Calculated properties

hexagonal La2O3 [P-3m1], Y on La's site next to Zr on La's site, charge -1 / r²SCAN (remark: such values missed their lab check, which had only other elements) / initial-state contribution to the La 3d XPS binding-energy shift from the pristine crystal, averaged over 2 atoms 3.1 Å from the defect centre: -0.09 eV / average initial-state La 3d core-level shift (CLS, binding-energy scale) from pristine bulk for 2 atoms in the shell 4.5 Å from the defect center, lower in value of the shell's 2 environments: -0.29 eV / initial-state chemical shift of the lanthanum 3d binding energy, referenced to the perfect lattice, for the atom with the higher value of 2 distinct kinds lying 4.5 Å from the centre of the defect: -0.22 eV
rhombohedral lanthanum aluminum oxide, defect pair of Si at the Al position and Mg at the Al position (Si_Al–Mg_Al), charge 0 / r²SCAN (remark: such values missed their lab check, which had only other elements) / initial-state contribution to the La 3d XPS binding-energy shift from the pristine crystal, averaged over 2 atoms 2.7 Å from the defect centre: 0.00 eV / initial-state La 3d core-level binding energy shift relative to the pristine crystal for an atom 4.6 Å from the defect center: 0.03 eV